First-principles data

Fe3Co5 in P3m1, (11-20) surface, 4.9 Å film by HSE06 (remark: doubtful: it includes the strain energy of another functional's geometry) => E_surf 1.02 J/m2
tetragonal Y5Te in P4/mmm, (110) face, 13.4 Å film by LDA (remark: doubtful: it includes the strain energy of another functional's geometry) => E_surf 0.99 J/m2
Rb5Cl4I in C2/m by r2SCAN => lattice parameter along the a axis 15.85 Å, lattice parameter b 4.785 Å, unit cell dimension c 11.74 Å, crystallographic density Dx 2.980 g/cm³, average nearest-neighbour interatomic distance 3.310 Å, angle β between the conventional lattice vectors a and c 119.4 degrees
hexagonal CoNi5 in P-6m2 by r2SCAN => DOS near EF (about ±0.2 eV) 1.237 states/eV per atom, spin polarisation of the electronic states near the Fermi level -77.67 %, GH 96.95 GPa, Young's modulus E in the Hill approximation 253.4 GPa, stiffness matrix element C11 382.4 GPa, stiffness matrix element C12 162.4 GPa